Calculations on the (010) surface of lanthanum dicyanamide in Cmcm (N termination above 2 C, from the bulk band edges) with r2SCAN yield a conduction band minimum below the vacuum level of 3.05 eV. Calculations on the (100) surface of cubic perovskite CsCdF3 in Pm-3m (ending in CsF over CdF2, from the bulk band edges) with r2SCAN yield a conduction band minimum below the vacuum level of 1.79 eV. Calculations on the (001) surface of Ag(AsF6)2 in P-1 (F termination above F and AsF, from the bulk band edges) with r2SCAN+rVV10 (remark: The electron affinity lies outside the usual range, so it may be wrong) yield a conduction band minimum below the vacuum level of 9.25 eV. With HSE06, we obtain for the (301) surface of tetragonal TlS in I4/mcm (ending in S over 2 Tl, from the bulk band edges) a conduction band minimum below the vacuum level of 3.93 eV. With HSE06, we obtain for the (101) surface of Ba3Fe2O6 (barium iron oxide) in I4/mmm (FeO termination above O, from the bulk band edges) a conduction band minimum below the vacuum level of 2.08 eV. With HSE06, we obtain for the (100) surface of MgMnSe2 (magnesium manganese selenide) in P-4m2 (MnSe termination above MgSe, from the bulk band edges) a conduction band minimum below the vacuum level of 3.27 eV. With r2SCAN, we obtain for the (331) surface of FeN in F-43m (ending in half a plane of Fe over half a plane of N and Fe, from the bulk band edges) a conduction band minimum below the vacuum level of 4.08 eV. Calculations on the (10-10) surface of ordered Mg0.5Zn0.5S in P3m1 (ZnS termination above MgS, from the bulk band edges) with r2SCAN yield a conduction band minimum below the vacuum level of 3.99 eV. With r2SCAN, we obtain for the (10-1) surface of double perovskite Sr2CaIrO6 (O termination above O, from the bulk band edges) a conduction band minimum below the vacuum level of 4.62 eV. With r2SCAN, we obtain for the (210) surface of BiMnSnO6 (bismuth manganese tin oxide) in P42nm (4 O termination above O, BiMnSnO (out of BiMnSnO2) and 3 O, from the bulk band edges) a conduction band minimum below the vacuum level of 6.29 eV. Calculations on the (010) surface of KPO3NH3 in P21/c (ending in 3 O over PH3, from the bulk band edges) with r2SCAN yield a conduction band minimum below the vacuum level of 1.48 eV. Calculations on the (100) surface of MnSiO3 in P21/c (ending in half a plane of Mn over 2 O, from the bulk band edges) with r2SCAN+U yield a conduction band minimum below the vacuum level of 0.68 eV. Calculations on the (100) surface of Sr(XeF2)3(PF6)2 in C2/m (ending in 2 F (out of 3 F) over 2 Xe and F, from the bulk band edges) with HSE06 yield a conduction band minimum below the vacuum level of 4.89 eV. With r2SCAN+rVV10, we obtain for the (112) surface of ordered NiPSe1.5S1.5 in P1 (S (out of PS) termination above Se, Ni, P (out of PS) and S, from the bulk band edges) a conduction band minimum below the vacuum level of 4.54 eV. With r2SCAN, we obtain for the (11-20) surface of ordered In1.5Al0.5O3 in R-3 (half a layer of O termination above In and 2 O, from the bulk band edges) a conduction band minimum below the vacuum level of 4.32 eV. Calculations on the (11-20) surface of AuGaO2 (gold gallium oxide) in R-3m (AuGaO2 termination above AuGaO2, from the bulk band edges) with r2SCAN yield a conduction band minimum below the vacuum level of 4.53 eV. With r2SCAN+rVV10, we obtain for the (100) surface of Ga2TeSe4 in I4/m (2 Se termination above Ga2Te, from the bulk band edges) a conduction band minimum below the vacuum level of 4.41 eV. With HSE06, we obtain for the (010) surface of Ba3BAsS7 in Pnma (half a layer of S termination above half a layer of S and Ba3BAsS3, from the bulk band edges) a conduction band minimum below the vacuum level of 3.83 eV. Calculations on the (110) surface of Sc2IrO6 (scandium iridium oxide) in P42/mnm (O termination above 2 O, from the bulk band edges) with HSE06 yield a conduction band minimum below the vacuum level of 6.50 eV. Calculations on the (311) surface of DyPtSb (dysprosium platinum antimonide) in F-43m (Pt termination above Sb, from the bulk band edges) with HSE06 (remark: 4f levels left out) yield a conduction band minimum below the vacuum level of 3.71 eV. As measured, BaTiO3 (P4mm) has an electron affinity of 3.82 eV. Calculations on the (110) surface of cubic barium titanium oxide (half a layer of O termination above BaTiO, from the bulk band edges) with r2SCAN yield a conduction band minimum below the vacuum level of 4.03 eV. With HSE06, we obtain for the (010) surface of Ca2ScGaTe5 (calcium scandium gallium telluride) in Cmc21 (ScTe termination above Te, from the bulk band edges) a conduction band minimum below the vacuum level of 4.12 eV. With HSE06, we obtain for the (100) surface of Ga2AlVO6 (gallium aluminum vanadium oxide) in C2/c (Ga termination above O, from the bulk band edges) a conduction band minimum below the vacuum level of 3.87 eV. Calculations on the (110) surface of CaCu3O4 (calcium copper oxide) in Pm-3n (half a layer of CuO2 termination above Cu, from the bulk band edges) with r2SCAN yield a conduction band minimum below the vacuum level of 5.49 eV.